Computed values

At the r²SCAN level, a (013)-oriented TaFeAs surface [Pnma] shows a work function φ of 4.20 eV. According to r²SCAN, the (110) surface of Ti5AlSb2 [I4/mcm] has a work function φ of 4.13 eV. According to r²SCAN, a (101)-oriented Fe5Co surface [P4/mmm] has a work function φ of 4.01 eV. According to r²SCAN, a (103)-oriented Mg2Pd6P surface [Immm] has a work function φ of 4.43 eV. According to r²SCAN, a (20-1)-oriented Cr5Se8 surface [C2/m] has a work function φ of 5.11 eV. According to r²SCAN, the (110) surface of RbAu3Cd5 [Cmcm] has a work function φ of 3.50 eV. At the r2SCAN+rVV10 level, a (11-2)-oriented Cu2TeSe2 surface [C2/m] shows a work function φ of 4.94 eV. According to r2SCAN+rVV10, the (112) surface of Hf2Si [I4/mcm] has a work function φ of 3.60 eV. According to r²SCAN, a (201)-oriented Sc5HfN5 surface [C2/m] has a work function φ of 2.32 eV. According to r²SCAN, a (131)-oriented Y3CBi surface [Cmcm] has a work function φ of 3.06 eV. According to r²SCAN, a (10-12)-oriented Zr10In3Bi3 surface [P-62m] has a work function φ of 3.99 eV. According to r²SCAN, a (010)-oriented Zr3Mn4Ge4 surface [Immm] has a work function φ of 3.74 eV. At the r²SCAN level, a (103)-oriented Cu2Al surface [I4/mmm] shows a work function φ of 4.81 eV. At the r²SCAN level, the (211) surface of ZrMn4Si2 [P42/mnm] shows a work function φ of 4.19 eV. At the r²SCAN level, the (311) surface of Zr2CuSi2 [C2/m] shows a work function φ of 3.89 eV. According to r²SCAN, a (110)-oriented Hf2MnIr surface [Fm-3m] (nonmagnetic calculation) has a work function φ of 4.43 eV. At the PBEsol level, a (011)-oriented MnP-type RhAs surface shows a work function φ of 4.84 eV. At the r2SCAN+rVV10 level, a (010)-oriented Na3HgBi surface [P21/m] shows a work function φ of 3.27 eV. At the r²SCAN level, a (023)-oriented Ti4InC2 surface [Cmcm] shows a work function φ of 3.75 eV. According to r²SCAN, a (100)-oriented Pd5AlSb surface [P4/mmm] has a work function φ of 4.56 eV. At the r²SCAN level, a (20-3)-oriented Pd13Te2 surface [C2/m] shows a work function φ of 4.96 eV. According to r²SCAN, a (110)-oriented YCo2B2C surface [I4/mmm] has a work function φ of 3.54 eV. At the r²SCAN level, a (010)-oriented LaAg4Ga2 surface [Cmmm] shows a work function φ of 3.78 eV. According to r²SCAN, a (211)-oriented Ni5Pt4 surface [I4/mmm] has a work function φ of 4.77 eV. According to r²SCAN, a (130)-oriented Tb4Se5 surface [I4/m] has a work function φ of 2.99 eV. At the r²SCAN level, a (21-30)-oriented Nb5Si3B surface [P63/mcm] shows a work function φ of 4.53 eV. At the PBEsol level, a (10-14)-oriented La2NiP2 surface [P63/mmc] (nonmagnetic calculation) shows a work function φ of 3.28 eV. At the r²SCAN level, the (130) surface of TmMn6Al6 [Imm2] shows a work function φ of 4.32 eV. At the r²SCAN level, a (10-2)-oriented PdIrO4 surface [P2/m] shows a work function φ of 6.22 eV. At the r²SCAN level, the (10-1) surface of CaMg3Zn [P21/m] shows a work function φ of 2.68 eV. At the r²SCAN level, the (11-22) surface of CaBeGe [P-6m2] shows a work function φ of 3.74 eV. At the r²SCAN level, a (001)-oriented Sc4GeTe3 surface [C2/m] shows a work function φ of 3.85 eV.